Computed values

* [Si(C$_2$HO$_4$)(OH)$_3$(H$_2$O)] in aqueous solution, trigonal bipyramidal, singlet, ligand bound by 1 carboxyl O, protonated at carboxyl O; ligand, in any protonation state: oxalate: ωB97M-V/SMD//B3LYP-D4 with 12 explicit outer waters sum of IAO charges on the outer-shell water molecules 0.21 e
* aqueous [Zn(NH3)4]²⁺, tetrahedral, singlet: ωB97M-V/SMD//B3LYP-D4 with 12 explicit outer waters sum of IAO charges on the outer-shell water molecules 0.25 e
* aqueous [RhCl5(H2O)]²⁻, octahedral, singlet: ωB97M-V/SMD//B3LYP-D4 with 12 explicit outer waters sum of IAO charges on the outer-shell water molecules -0.32 e
* [CrO$_2$F$_2$(OH)]− in water, trigonal bipyramidal, S = 0: ωB97M-V/SMD//B3LYP-D4 with 12 explicit outer waters sum of IAO charges on the outer-shell water molecules -0.12 e
* aqueous [VO2(H3SiO4)(OH)]⁻, tetrahedral, singlet, ligand bound by 1 O, protonated at O ×3; ligand, in any protonation state: silicate: ωB97M-V/SMD//B3LYP-D4 with 12 explicit outer waters sum of IAO charges on the outer-shell water molecules -0.06 e
* aqueous [Cr(HO$_2$)(H$_2$O)$_5$]²⁺ ion, octahedral, quartet, ligand bound by 1 O, protonated at O; ligand, in any protonation state: peroxide: ωB97M-V/SMD//B3LYP-D4 with 12 explicit outer waters sum of IAO charges on the outer-shell water molecules 0.78 e
* [NiCl$_3$(OH)(H$_2$O)$_2$]²⁻(aq), octahedrally coordinated, triplet spin state: ωB97M-V/SMD//B3LYP-D4 with 12 explicit outer waters (remark: a species may have a lower form) sum of IAO charges on the outer-shell water molecules -0.52 e
* [Ta(O$_2$)(OH)$_4$(H$_2$O)]− in water, pentagonal bipyramidal, singlet, ligand bound by 2 O; ligand, in any protonation state: peroxide: ωB97M-V/SMD//B3LYP-D4 with 12 explicit outer waters sum of IAO charges on the outer-shell water molecules -0.28 e
* aqueous [Bi(H$_2$PO$_4$)(H$_2$O)$_7$]²⁺ ion, square antiprismatic, singlet, ligand bound by 1 phosphoryl O, protonated at phosphoryl O ×2; ligand, in any protonation state: phosphate: ωB97M-V/SMD//B3LYP-D4 with 12 explicit outer waters sum of IAO charges on the outer-shell water molecules 0.58 e
* aqueous [InF$_6$]³⁻ ion, S = 0 state in an octahedral environment: ωB97M-V/SMD//B3LYP-D4 with 12 explicit outer waters sum of IAO charges on the outer-shell water molecules -0.66 e
* aqueous [Ga(H3SiO4)(H2O)5]²⁺, octahedral, singlet, ligand bound by 1 O, protonated at O ×3; ligand, in any protonation state: silicate: ωB97M-V/SMD//B3LYP-D4 with 12 explicit outer waters sum of IAO charges on the outer-shell water molecules 0.82 e
* [AsCl$_2$(OH)] in aqueous solution, trigonal pyramidal, S = 0: ωB97M-V/SMD//B3LYP-D4 with 12 explicit outer waters sum of IAO charges on the outer-shell water molecules 0.02 e
* aqueous [PtCl(OH)3(H2O)2], octahedral, singlet: ωB97M-V/SMD//B3LYP-D4 with 12 explicit outer waters sum of IAO charges on the outer-shell water molecules 0.03 e
* aqueous [CoF$_5$(OH)]³⁻ ion, octahedral, S = 2: ωB97M-V/SMD//B3LYP-D4 with 12 explicit outer waters (remark: a species may have a lower form) sum of IAO charges on the outer-shell water molecules -0.79 e
* [Ru(NO$_3$)(OH)(H$_2$O)$_4$] in aqueous solution, octahedral, singlet, ligand bound by 1 O; ligand, in any protonation state: nitrate: ωB97M-V/SMD//B3LYP-D4 with 12 explicit outer waters sum of IAO charges on the outer-shell water molecules 0.05 e
* [Ni(CH$_2$N$_5$)(H$_2$O)$_5$]⁺ in aqueous solution, octahedral, triplet, ligand bound by 1 ring N; ligand, in any protonation state: 5-aminotetrazolate: ωB97M-V/SMD//B3LYP-D4 with 12 explicit outer waters sum of IAO charges on the outer-shell water molecules 0.20 e
* aqueous [Zn(NH$_3$)(H$_2$O)$_5$]²⁺ ion, S = 0 state in an octahedral environment: ωB97M-V/SMD//B3LYP-D4 with 12 explicit outer waters sum of IAO charges on the outer-shell water molecules 0.47 e
* [Fe(C$_2$H$_8$NO)$_2$(OH)$_2$(H$_2$O)$_2$]³⁺(aq), octahedral, sextet, ligand bound by 2 alcohol OH, protonated at amine N ×2 and coordinated alcohol O ×2; ligand, in any protonation state: ethanolamine: ωB97M-V/SMD//B3LYP-D4 with 12 explicit outer waters sum of IAO charges on the outer-shell water molecules 0.54 e
* aqueous [Ga(NCS)(H$_2$O)$_5$]²⁺ ion, octahedral, singlet, ligand bound by 1 N; ligand, in any protonation state: thiocyanate: ωB97M-V/SMD//B3LYP-D4 with 12 explicit outer waters sum of IAO charges on the outer-shell water molecules 0.70 e
* [Pt(C$_5$H$_7$O$_2$)(H$_2$O)$_2$]⁺ in aqueous solution, square planar, singlet, ligand bound by 2 carbonyl O; ligand, in any protonation state: acetylacetonate: ωB97M-V/SMD//B3LYP-D4 with 12 explicit outer waters sum of IAO charges on the outer-shell water molecules 0.25 e
* aqueous [Sn(C$_3$H$_4$N$_2$)(H$_2$O)$_3$]²⁺ ion, seesaw, singlet, ligand bound by 1 ring N, protonated at ring N; ligand, in any protonation state: pyrazole: ωB97M-V/SMD//B3LYP-D4 with 12 explicit outer waters sum of IAO charges on the outer-shell water molecules 0.47 e
* aqueous [Hf(NO$_3$)(OH)(H$_2$O)$_5$]²⁺ ion, dodecahedral, singlet, ligand bound by 2 O; ligand, in any protonation state: nitrate: ωB97M-V/SMD//B3LYP-D4 with 12 explicit outer waters sum of IAO charges on the outer-shell water molecules 0.73 e
* [AlF$_5$(H$_2$O)]²⁻(aq), S = 0 state in an octahedral environment: ωB97M-V/SMD//B3LYP-D4 with 12 explicit outer waters sum of IAO charges on the outer-shell water molecules -0.35 e
* [Hf(C$_2$H$_4$NO$_2$)(OH)$_5$]²⁻(aq), pentagonal bipyramidal, singlet, ligand bound by 1 amine N and 1 carboxyl O; ligand, in any protonation state: glycinate: ωB97M-V/SMD//B3LYP-D4 with 12 explicit outer waters sum of IAO charges on the outer-shell water molecules -0.91 e